First-principles data

Ge5Si [Cm], neutral Ge vacancy (next to 2 Ge and 2 Si), 30-atom cell, Si-rich by PBEsol → defect formation energy 3.0 eV